1. scandium ruthenium silicide (Sc$_{3}$RuSi$_{3}$) (C2/m), temperature: 300: PET-MAD, anharmonic (SCPH), static frequency at 300 K, on a structure that the potential relaxed and DFT didn't lowest static optical phonon frequency at Γ (SCPH, ML potential, 300 K) 91 cm^-1